DFT results

According to DFT (PBEsol), a (11-20)-oriented film of W2C (t ≈ 10 Å, outermost W atoms replaced with V) has a computed bandgap energy of 0.00 eV. According to r²SCAN+D3(BJ), ScHI2 (space group Cmcm) (remark: doubtful) has a me* of 1.17 m_e.